{"compound": "amorphous SiO2 with 4.1 OH per nm²", "system": "Mo(CO)6 adsorbed on a full inhibitor layer of butylphosphonic acid (bound by BuPO3H2 + OH* → PC4H10O3* + H2O; 3.4 per nm²), less one molecule per cell,, 1.45 nm² cell", "method": "transition-state theory on rev-vdW-DF2//r²SCAN+rVV10", "remark": "not checked against measurements; one patch of a glass that a learned potential made; the slab has a lower form; with estimated vibrations", "Arrhenius E_a for molecular desorption at 250 °C [eV]": 0.65, "150 °C rate constant for desorption as the intact molecule, as log10(k/s⁻¹)": 8.6, "250 °C rate constant for desorption as the intact molecule, as log10(k/s⁻¹)": 10.1, "350 °C rate constant for desorption as the intact molecule, as log10(k/s⁻¹)": 11.1}